Computed values

We ran Boltzmann equation in r2SCAN+U on trigonal Ni<sub>15</sub>O<sub>24</sub>Ti<sub>4</sub> (space group P-3m1) (remark: without scattering by spins) and found that its ratio of κ<sub>ph</sub> along the most conductive direction to that along the least conductive (300 K, Boltzmann equation, r²SCAN+U) is 1.07, its minimum over directions of the lattice thermal conductivity κ<sub>l</sub> at room temperature from Boltzmann transport using r2SCAN with a Hubbard U correction is 14.75 W/(m·K), its average lattice thermal conductivity at room temperature from the Boltzmann transport equation with r2SCAN+U is 15.45 W/(m·K) and its r2SCAN+U direction-averaged lattice thermal conductivity κ<sub>L</sub> for 20 nm grains at room temperature is 4.09 W/(m·K).
When cubic perovskite O<sub>3</sub>RbU is calculated with Boltzmann equation in r2SCAN+U (remark: without scattering by spins), the ratio of κ<sub>ph</sub> along the most conductive direction to that along the least conductive (300 K, Boltzmann equation, r²SCAN+U) is 1.00, the minimum over directions of the lattice thermal conductivity κ<sub>l</sub> at room temperature from Boltzmann transport using r2SCAN with a Hubbard U correction is 8.59 W/(m·K) and the r2SCAN+U direction-averaged lattice thermal conductivity κ<sub>L</sub> at room temperature is 8.59 W/(m·K).
We ran Boltzmann equation in r2SCAN+U on Mn3WO6 (space group R-3) (remark: without scattering by spins) and found that its ratio of κ<sub>ph</sub> along the most conductive direction to that along the least conductive (300 K, Boltzmann equation, r²SCAN+U) is 1.15, its minimum over directions of the lattice thermal conductivity κ<sub>l</sub> at room temperature from Boltzmann transport using r2SCAN with a Hubbard U correction is 1.86 W/(m·K) and its r2SCAN+U direction-averaged lattice thermal conductivity κ<sub>L</sub> at room temperature is 2.10 W/(m·K).
When tetragonal O<sub>4</sub>V<sub>2</sub>Zn (space group I4<sub>1</sub>/a) is calculated with Boltzmann equation in r2SCAN+U (remark: without scattering by spins), the ratio of κ<sub>ph</sub> along the most conductive direction to that along the least conductive (300 K, Boltzmann equation, r²SCAN+U) is 1.07, the minimum over directions of the lattice thermal conductivity κ<sub>l</sub> at room temperature from Boltzmann transport using r2SCAN with a Hubbard U correction is 26.21 W/(m·K) and the r2SCAN+U direction-averaged lattice thermal conductivity κ<sub>L</sub> at room temperature is 26.83 W/(m·K).
When monoclinic Cr<sub>2</sub>O<sub>5</sub>P (space group C2/c) is calculated with Boltzmann equation in r2SCAN+U (remark: without scattering by spins), the ratio of κ<sub>ph</sub> along the most conductive direction to that along the least conductive (300 K, Boltzmann equation, r²SCAN+U) is 1.90, the minimum over directions of the lattice thermal conductivity κ<sub>l</sub> at room temperature from Boltzmann transport using r2SCAN with a Hubbard U correction is 4.93 W/(m·K), the average lattice thermal conductivity at room temperature from the Boltzmann transport equation with r2SCAN+U is 6.48 W/(m·K) and the r2SCAN+U direction-averaged lattice thermal conductivity κ<sub>L</sub> for 50 nm grains at room temperature is 4.3 W/(m·K).
We ran Boltzmann equation in r2SCAN+U on orthorhombic barium monoferrite (BaFe<sub>2</sub>O<sub>4</sub>) (space group Cmc2<sub>1</sub>) (remark: without scattering by spins) and found that its ratio of κ<sub>ph</sub> along the most conductive direction to that along the least conductive (300 K, Boltzmann equation, r²SCAN+U) is 1.21, its minimum over directions of the lattice thermal conductivity κ<sub>l</sub> at room temperature from Boltzmann transport using r2SCAN with a Hubbard U correction is 2.08 W/(m·K) and its r2SCAN+U direction-averaged lattice thermal conductivity κ<sub>L</sub> at room temperature is 2.28 W/(m·K).
When rhombohedral AlFeLa<sub>2</sub>O<sub>6</sub> (space group R-3) is calculated with Boltzmann equation in r2SCAN+U (remark: without scattering by spins), the ratio of κ<sub>ph</sub> along the most conductive direction to that along the least conductive (300 K, Boltzmann equation, r²SCAN+U) is 1.19, the minimum over directions of the lattice thermal conductivity κ<sub>l</sub> at room temperature from Boltzmann transport using r2SCAN with a Hubbard U correction is 3.38 W/(m·K) and the r2SCAN+U direction-averaged lattice thermal conductivity κ<sub>L</sub> at room temperature is 3.59 W/(m·K).
We ran Boltzmann equation in r2SCAN+U on cubic perovskite strontium manganite (remark: without scattering by spins) and found that its ratio of κ<sub>ph</sub> along the most conductive direction to that along the least conductive (300 K, Boltzmann equation, r²SCAN+U) is 1.00, its minimum over directions of the lattice thermal conductivity κ<sub>l</sub> at room temperature from Boltzmann transport using r2SCAN with a Hubbard U correction is 8.24 W/(m·K) and its r2SCAN+U direction-averaged lattice thermal conductivity κ<sub>L</sub> at room temperature is 8.24 W/(m·K).
When triclinic Fe<sub>4</sub>Mn<sub>5</sub>O<sub>12</sub> (space group P-1) is calculated with Boltzmann equation in r2SCAN+U (remark: without scattering by spins), the ratio of κ<sub>ph</sub> along the most conductive direction to that along the least conductive (300 K, Boltzmann equation, r²SCAN+U) is 1.20, the minimum over directions of the lattice thermal conductivity κ<sub>l</sub> at room temperature from Boltzmann transport using r2SCAN with a Hubbard U correction is 10.78 W/(m·K) and the r2SCAN+U direction-averaged lattice thermal conductivity κ<sub>L</sub> at room temperature is 11.93 W/(m·K).
We ran Boltzmann equation in r2SCAN+U on monoclinic CrLi<sub>4</sub>O<sub>6</sub>Sb (space group C2) (remark: without scattering by spins) and found that its ratio of κ<sub>ph</sub> along the most conductive direction to that along the least conductive (300 K, Boltzmann equation, r²SCAN+U) is 1.52, its minimum over directions of the lattice thermal conductivity κ<sub>l</sub> at room temperature from Boltzmann transport using r2SCAN with a Hubbard U correction is 3.01 W/(m·K) and its r2SCAN+U direction-averaged lattice thermal conductivity κ<sub>L</sub> at room temperature is 3.97 W/(m·K).
We ran Boltzmann equation in r2SCAN+U on wolframite-type manganese molybdate (remark: without scattering by spins) and found that its ratio of κ<sub>ph</sub> along the most conductive direction to that along the least conductive (300 K, Boltzmann equation, r²SCAN+U) is 2.62, its minimum over directions of the lattice thermal conductivity κ<sub>l</sub> at room temperature from Boltzmann transport using r2SCAN with a Hubbard U correction is 2.72 W/(m·K) and its average lattice thermal conductivity at room temperature from the Boltzmann transport equation with r2SCAN+U is 4.76 W/(m·K).
We ran Boltzmann equation in r2SCAN+U on monoclinic Ca<sub>2</sub>MoO<sub>6</sub>Ta (space group P2<sub>1</sub>/m) (remark: without scattering by spins) and found that its ratio of κ<sub>ph</sub> along the most conductive direction to that along the least conductive (300 K, Boltzmann equation, r²SCAN+U) is 1.07, its minimum over directions of the lattice thermal conductivity κ<sub>l</sub> at room temperature from Boltzmann transport using r2SCAN with a Hubbard U correction is 5.21 W/(m·K) and its r2SCAN+U direction-averaged lattice thermal conductivity κ<sub>L</sub> at room temperature is 5.40 W/(m·K).
When orthorhombic CaCu<sub>2</sub>O<sub>3</sub> (space group Pmmn) is calculated with Boltzmann equation in r2SCAN+U (remark: without scattering by spins), the ratio of κ<sub>ph</sub> along the most conductive direction to that along the least conductive (300 K, Boltzmann equation, r²SCAN+U) is 2.78, the minimum over directions of the lattice thermal conductivity κ<sub>l</sub> at room temperature from Boltzmann transport using r2SCAN with a Hubbard U correction is 3.88 W/(m·K) and the r2SCAN+U direction-averaged lattice thermal conductivity κ<sub>L</sub> at room temperature is 8.03 W/(m·K).
When triclinic Ni<sub>6</sub>O<sub>7</sub> (space group P-1) is calculated with Boltzmann equation in r2SCAN+U (remark: without scattering by spins), the ratio of κ<sub>ph</sub> along the most conductive direction to that along the least conductive (300 K, Boltzmann equation, r²SCAN+U) is 1.26, the minimum over directions of the lattice thermal conductivity κ<sub>l</sub> at room temperature from Boltzmann transport using r2SCAN with a Hubbard U correction is 8.30 W/(m·K) and the r2SCAN+U direction-averaged lattice thermal conductivity κ<sub>L</sub> at room temperature is 9.70 W/(m·K).
When NiP2O6 (space group C2/c) is calculated with Boltzmann equation in r2SCAN+U (remark: without scattering by spins), the ratio of κ<sub>ph</sub> along the most conductive direction to that along the least conductive (300 K, Boltzmann equation, r²SCAN+U) is 1.33, the minimum over directions of the lattice thermal conductivity κ<sub>l</sub> at room temperature from Boltzmann transport using r2SCAN with a Hubbard U correction is 2.10 W/(m·K), the average lattice thermal conductivity at room temperature from the Boltzmann transport equation with r2SCAN+U is 2.43 W/(m·K) and the r2SCAN+U direction-averaged lattice thermal conductivity κ<sub>L</sub> for 20 nm grains at room temperature is 1.47 W/(m·K).
When triclinic Li<sub>3</sub>Ni<sub>5</sub>O<sub>10</sub> (space group P1) is calculated with Boltzmann equation in r2SCAN+U (remark: without scattering by spins), the ratio of κ<sub>ph</sub> along the most conductive direction to that along the least conductive (300 K, Boltzmann equation, r²SCAN+U) is 5.00, the minimum over directions of the lattice thermal conductivity κ<sub>l</sub> at room temperature from Boltzmann transport using r2SCAN with a Hubbard U correction is 2.71 W/(m·K) and the r2SCAN+U direction-averaged lattice thermal conductivity κ<sub>L</sub> at room temperature is 9.50 W/(m·K).
We ran Boltzmann equation in r2SCAN+U on monoclinic Cu<sub>2</sub>NiO<sub>2</sub> (space group C2/c) (remark: without scattering by spins) and found that its ratio of κ<sub>ph</sub> along the most conductive direction to that along the least conductive (300 K, Boltzmann equation, r²SCAN+U) is 2.74, its minimum over directions of the lattice thermal conductivity κ<sub>l</sub> at room temperature from Boltzmann transport using r2SCAN with a Hubbard U correction is 3.21 W/(m·K) and its average lattice thermal conductivity at room temperature from the Boltzmann transport equation with r2SCAN+U is 5.52 W/(m·K).
When rhombohedral CaO<sub>2</sub>V (space group R-3m) is calculated with Boltzmann equation in r2SCAN+U (remark: without scattering by spins), the ratio of κ<sub>ph</sub> along the most conductive direction to that along the least conductive (300 K, Boltzmann equation, r²SCAN+U) is 1.23, the minimum over directions of the lattice thermal conductivity κ<sub>l</sub> at room temperature from Boltzmann transport using r2SCAN with a Hubbard U correction is 26.99 W/(m·K) and the r2SCAN+U direction-averaged lattice thermal conductivity κ<sub>L</sub> at room temperature is 31.1 W/(m·K).
When Na4Cu3FeO8 (space group R-3m) is calculated with Boltzmann equation in r2SCAN+U (remark: without scattering by spins), the ratio of κ<sub>ph</sub> along the most conductive direction to that along the least conductive (300 K, Boltzmann equation, r²SCAN+U) is 1.82, the minimum over directions of the lattice thermal conductivity κ<sub>l</sub> at room temperature from Boltzmann transport using r2SCAN with a Hubbard U correction is 9.58 W/(m·K), the average lattice thermal conductivity at room temperature from the Boltzmann transport equation with r2SCAN+U is 14.82 W/(m·K) and the r2SCAN+U direction-averaged lattice thermal conductivity κ<sub>L</sub> for 20 nm grains at room temperature is 6.4 W/(m·K).
When monoclinic Cu<sub>3</sub>La<sub>4</sub>MoO<sub>12</sub> (space group P2<sub>1</sub>/m) is calculated with Boltzmann equation in r2SCAN+U (remark: without scattering by spins), the ratio of κ<sub>ph</sub> along the most conductive direction to that along the least conductive (300 K, Boltzmann equation, r²SCAN+U) is 1.31, the minimum over directions of the lattice thermal conductivity κ<sub>l</sub> at room temperature from Boltzmann transport using r2SCAN with a Hubbard U correction is 1.67 W/(m·K) and the r2SCAN+U direction-averaged lattice thermal conductivity κ<sub>L</sub> at room temperature is 1.86 W/(m·K).
When double perovskite barium nickel tungstate is calculated with Boltzmann equation in r2SCAN+U (remark: without scattering by spins), the ratio of κ<sub>ph</sub> along the most conductive direction to that along the least conductive (300 K, Boltzmann equation, r²SCAN+U) is 1.00, the minimum over directions of the lattice thermal conductivity κ<sub>l</sub> at room temperature from Boltzmann transport using r2SCAN with a Hubbard U correction is 6.21 W/(m·K), the average lattice thermal conductivity at room temperature from the Boltzmann transport equation with r2SCAN+U is 6.21 W/(m·K) and the r2SCAN+U direction-averaged lattice thermal conductivity κ<sub>L</sub> for 20 nm grains at room temperature is 2.95 W/(m·K).
We ran Boltzmann equation in r2SCAN+U on orthorhombic Co<sub>2</sub>Mn<sub>3</sub>O<sub>8</sub> (space group Pmn2<sub>1</sub>) (remark: without scattering by spins) and found that its ratio of κ<sub>ph</sub> along the most conductive direction to that along the least conductive (300 K, Boltzmann equation, r²SCAN+U) is 2.19, its minimum over directions of the lattice thermal conductivity κ<sub>l</sub> at room temperature from Boltzmann transport using r2SCAN with a Hubbard U correction is 10.42 W/(m·K) and its r2SCAN+U direction-averaged lattice thermal conductivity κ<sub>L</sub> at room temperature is 18.4 W/(m·K).
We ran Boltzmann equation in r2SCAN+U on monoclinic CoO<sub>6</sub>TeZn<sub>2</sub> (space group C2/c) (remark: without scattering by spins) and found that its ratio of κ<sub>ph</sub> along the most conductive direction to that along the least conductive (300 K, Boltzmann equation, r²SCAN+U) is 1.62, its minimum over directions of the lattice thermal conductivity κ<sub>l</sub> at room temperature from Boltzmann transport using r2SCAN with a Hubbard U correction is 8.16 W/(m·K) and its r2SCAN+U direction-averaged lattice thermal conductivity κ<sub>L</sub> at room temperature is 11.03 W/(m·K).
When Pr2CuFeO6 (space group P21/c) is calculated with Boltzmann equation in r2SCAN+U (remark: without scattering by spins), the ratio of κ<sub>ph</sub> along the most conductive direction to that along the least conductive (300 K, Boltzmann equation, r²SCAN+U) is 1.32, the minimum over directions of the lattice thermal conductivity κ<sub>l</sub> at room temperature from Boltzmann transport using r2SCAN with a Hubbard U correction is 4.41 W/(m·K) and the r2SCAN+U direction-averaged lattice thermal conductivity κ<sub>L</sub> at room temperature is 5.17 W/(m·K).
We ran Boltzmann equation in r2SCAN+U on orthorhombic iron cobaltite (Co<sub>2</sub>FeO<sub>4</sub>) (space group Imma) (remark: without scattering by spins) and found that its ratio of κ<sub>ph</sub> along the most conductive direction to that along the least conductive (300 K, Boltzmann equation, r²SCAN+U) is 1.05, its minimum over directions of the lattice thermal conductivity κ<sub>l</sub> at room temperature from Boltzmann transport using r2SCAN with a Hubbard U correction is 31.10 W/(m·K) and its r2SCAN+U direction-averaged lattice thermal conductivity κ<sub>L</sub> at room temperature is 31.71 W/(m·K).
We ran Boltzmann equation in r2SCAN+U on triclinic C<sub>6</sub>Ca<sub>3</sub>FeMg<sub>2</sub>O<sub>18</sub> (space group P-1) (remark: without scattering by spins) and found that its ratio of κ<sub>ph</sub> along the most conductive direction to that along the least conductive (300 K, Boltzmann equation, r²SCAN+U) is 1.29, its minimum over directions of the lattice thermal conductivity κ<sub>l</sub> at room temperature from Boltzmann transport using r2SCAN with a Hubbard U correction is 3.91 W/(m·K) and its r2SCAN+U direction-averaged lattice thermal conductivity κ<sub>L</sub> at room temperature is 4.58 W/(m·K).
We ran Boltzmann equation in r2SCAN+U on trigonal Ga<sub>4</sub>O<sub>9</sub>V<sub>2</sub> (space group P-3c1) (remark: without scattering by spins) and found that its ratio of κ<sub>ph</sub> along the most conductive direction to that along the least conductive (300 K, Boltzmann equation, r²SCAN+U) is 1.64, its minimum over directions of the lattice thermal conductivity κ<sub>l</sub> at room temperature from Boltzmann transport using r2SCAN with a Hubbard U correction is 4.78 W/(m·K), its average lattice thermal conductivity at room temperature from the Boltzmann transport equation with r2SCAN+U is 5.80 W/(m·K) and its r2SCAN+U direction-averaged lattice thermal conductivity κ<sub>L</sub> for 50 nm grains at room temperature is 3.9 W/(m·K).
When triclinic Cu<sub>5</sub>O<sub>13</sub>TlV<sub>3</sub> (space group P-1) is calculated with Boltzmann equation in r2SCAN+U (remark: without scattering by spins), the ratio of κ<sub>ph</sub> along the most conductive direction to that along the least conductive (300 K, Boltzmann equation, r²SCAN+U) is 2.02, the minimum over directions of the lattice thermal conductivity κ<sub>l</sub> at room temperature from Boltzmann transport using r2SCAN with a Hubbard U correction is 0.76 W/(m·K) and the r2SCAN+U direction-averaged lattice thermal conductivity κ<sub>L</sub> at room temperature is 1.16 W/(m·K).
We ran Boltzmann equation in r2SCAN+U on monoclinic CrKO<sub>7</sub>V<sub>2</sub> (space group P2/c) (remark: without scattering by spins) and found that its ratio of κ<sub>ph</sub> along the most conductive direction to that along the least conductive (300 K, Boltzmann equation, r²SCAN+U) is 4.98, its minimum over directions of the lattice thermal conductivity κ<sub>l</sub> at room temperature from Boltzmann transport using r2SCAN with a Hubbard U correction is 1.18 W/(m·K) and its r2SCAN+U direction-averaged lattice thermal conductivity κ<sub>L</sub> at room temperature is 3.88 W/(m·K).
When triclinic CrO<sub>5</sub>Ti<sub>2</sub> (space group P-1) is calculated with Boltzmann equation in r2SCAN+U (remark: without scattering by spins), the ratio of κ<sub>ph</sub> along the most conductive direction to that along the least conductive (300 K, Boltzmann equation, r²SCAN+U) is 1.22, the minimum over directions of the lattice thermal conductivity κ<sub>l</sub> at room temperature from Boltzmann transport using r2SCAN with a Hubbard U correction is 12.80 W/(m·K), the average lattice thermal conductivity at room temperature from the Boltzmann transport equation with r2SCAN+U is 14.17 W/(m·K) and the r2SCAN+U direction-averaged lattice thermal conductivity κ<sub>L</sub> for 50 nm grains at room temperature is 6.9 W/(m·K).
When inverse trirutile Cr2WO6 (space group P42/mnm) is calculated with Boltzmann equation in r2SCAN+U (remark: without scattering by spins), the ratio of κ<sub>ph</sub> along the most conductive direction to that along the least conductive (300 K, Boltzmann equation, r²SCAN+U) is 1.09, the minimum over directions of the lattice thermal conductivity κ<sub>l</sub> at room temperature from Boltzmann transport using r2SCAN with a Hubbard U correction is 25.87 W/(m·K) and the r2SCAN+U direction-averaged lattice thermal conductivity κ<sub>L</sub> at room temperature is 26.63 W/(m·K).
We ran Boltzmann equation in r2SCAN+U on monoclinic FGdMoO<sub>4</sub> (space group P2<sub>1</sub>/c) (remark: without scattering by spins) and found that its ratio of κ<sub>ph</sub> along the most conductive direction to that along the least conductive (300 K, Boltzmann equation, r²SCAN+U) is 1.32, its minimum over directions of the lattice thermal conductivity κ<sub>l</sub> at room temperature from Boltzmann transport using r2SCAN with a Hubbard U correction is 1.86 W/(m·K) and its r2SCAN+U direction-averaged lattice thermal conductivity κ<sub>L</sub> at room temperature is 2.11 W/(m·K).